Computed values

Within harmonic transition-state theory on r2SCAN+rVV10//rev-vdW-DF2, the reaction MoO2Br2* → MoO2Br* + Br* on Si-terminated tetragonal MoSi2(112) precovered with 5.6 I per nm² (1.24 nm² cell) (remark: the same calculation in rev-vdW-DF2 missed its lab check on clean surfaces' barriers; the surface itself rearranges; the layer rearranges into a higher form than its reference, and a lower one may exist; the search may have missed a lower arrangement of the layer; may be too fast, as any rise to the separated fragments isn't counted) is found to have a log10 of the forward rate constant in s⁻¹ at 200 °C of 0.0, a log10 of the forward rate constant in s⁻¹ at 300 °C of 2.2, a log10 of the forward rate constant in s⁻¹ at 400 °C of 3.8 and a log10 of the reactive sticking probability at 300 °C, assuming no blocking by the layer of 0.0.

The beryllium-silicon pair (Be_{Ga}–Si_{Ga}) in β-Ga2O3 (C2/m) (q = 0, 4-coordinate Ga site, point group C1) was studied in PBEsol at r2SCAN's lattice, where its interatomic distance d_Si–O from the defect Si, averaged over 4 adjacent O atoms equals 1.666 Å and its interatomic distance d_Be–O from the defect Be, averaged over 2 adjacent O atoms equals 1.661 Å.